Computed values

At the r²SCAN+rVV10 level, the reaction Ge-Se + HCl → Ge-Cl + H-Se of one molecule with one Ge-Se bond in non-crystalline GeSe (at one 2.4 Å bond picked as typical, with the attacked Ge bonded to 2 Se and 2 Ge, and the leaving Se to 2 Ge at an angle of 96° to the bond) (remark: this method missed its lab check on reaction energies; a learned potential made the glass; the attacked bond doesn't fully break) shows a free energy of reaction (each gas at 1 bar, 25 °C) of 1.54 eV, a free energy of reaction (each gas at 1 bar, 400 °C) of 2.08 eV and a free energy of reaction (each gas at 1 bar, 900 °C) of 2.76 eV.